Simulation summary

cubic VMnRuSi in F$\bar{4}$3m was studied in DFT (r2SCAN), where its average Bader charge of V equals 1.11 e, its average Bader charge of Mn equals -0.06 e, its average Bader charge of Ru equals -1.13 e and its average Bader charge of Si equals 0.08 e. Within r²SCAN+rVV10, CsAgIn2Cl8 in R-3 is found to have a principal EFG component V$_{zz}$ at the In site of 1.16 ×10²¹ V/m², an EFG asymmetry parameter η at the In site of 0.00, an absolute value of the nuclear quadrupole coupling constant of indium of 21.6 MHz and a highest-frequency In NQR line of 3.61 MHz.